Calculated properties

[r2SCANh] BiLaCaBaO6 (P42/nnm): theoretical lowest direct bandgap = 3.88 eV, theoretical band gap with SOC = 3.81 eV, calculated density = 6.76 g/cm^3, E_compound − E_competing phases = 18 meV per atom
[r2SCAN meta-GGA] CaAg5In intermetallic (Pnma), (111) slab: work function φ = 3.50 eV
[r2SCAN meta-GGA] KSbO2 (C2/c): theoretical bandgap = 2.30 eV
[r2SCAN+rVV10] SnCu2SeS2 (Imm2): calculated density = 5.19 g/cm^3, E_compound − E_competing phases = 21 meV per atom, cohesive energy = 3.83 eV atom⁻¹, total DOS at the Fermi energy = 0.01 per eV per atom
[HSE06 with spin-orbit coupling] Na2Pb3S4 (C2/m): theoretical bandgap = 1.78 eV
[r2SCAN meta-GGA] ScZn8Si7Sb16 (I-4), (100) surface: surface energy σ = 0.56 J/m²
[HSEsol] Ca8La8Fe8Sn7RuO48 (P1) (remark: the magnetic order is undecided): max. atomic moment = 4.02 μ_B, μ0M = 0.02 T, energy of the lowest non-ferromagnetic order relative to the ferromagnetic state = -16 meV per magnetic atom
[r2SCAN meta-GGA] HfPtZn2 intermetallic (Cmcm), (150) slab: work function φ = 3.96 eV
[r2SCAN meta-GGA] lithium tungsten oxide (Li4WO5) (I4): calculated density = 5.48 g/cm^3, E_compound − E_competing phases = 30 meV per atom, cohesive energy = 5.21 eV atom⁻¹
[r2SCAN+rVV10, without spin-orbit coupling, over all directions] LiGaMo2O8 (P-1): me* = 5.69 m_0
[r2SCAN meta-GGA] cobalt oxide (CoO2) (I4/m): net magnetization = 0.00 μB/atom
[r2SCAN meta-GGA] silver indium tungsten oxide (AgInW2O8) (P2/c): calculated density = 7.89 g/cm^3, E_compound − E_competing phases = -23 meV per atom, cohesive energy = 5.64 eV atom⁻¹
[r2SCAN meta-GGA] indium aluminum arsenide (InAl2As3) (Cc): calculated density = 4.44 g/cm^3, E_compound − E_competing phases = 4 meV per atom, cohesive energy = 3.58 eV atom⁻¹
[DFT (PBEsol)] Ni5B2 (C2/c): cell volume per atom = 9.0 Å³/atom
[DD-r2SCANH with spin-orbit coupling] strontium copper oxide (SrCu2O2) (I41/amd): theoretical bandgap = 3.45 eV [observed: band gap = 3.2 eV (p-type)]
[DD-r2SCANH with spin-orbit coupling] Na2ZnSi2O6 (Fdd2): difference between the lowest direct and fundamental band gaps (E_dir − Eg) in DD-r2SCANH = 0.03 eV